DFT results

crystal	space group	method	formation energy [eV/atom]
hexagonal Ge1 Pd1 Sc1	P6̄2m, hexagonal	DFT (r2SCAN)	-0.97
tetragonal In4 Se8 Sn1	P4̄, tetragonal	r²SCAN+rVV10	-0.59